{"formula": "SiO2 on the {0001} faces of 4H-SiC", "case": "added As atom (bonded to 3 O at 1.75 to 1.83 Å; 4.7 Å into the amorphous SiO2 from the interface at the Si face (0001) of 4H-SiC) at a Si dangling bond (backed by three O) with As in place of the Si (charge 0; 4.7 Å into the amorphous SiO2 from the interface at the Si face (0001) of 4H-SiC) in a stack", "xc": "HSE06 ΔSCF", "remark": "atoms' shifts narrowly missed their lab check; one small model of the interface", "difference of the As 3d binding energy from that of gaseous AsH3 (the solid's counted from the valence band maximum of 4H-SiC, and the gas's from the vacuum level) [eV]": -5.88}